Calculated properties

1. In1 N4 Sc1 Y2 (C2/m, monoclinic): r²SCAN0 calculated minimum direct band gap 3.424 eV
2. W4Mo (R-3m), +2% biaxial strain in the (0001) plane: PBEsol strain component in the direction normal to (0001) -1.588 %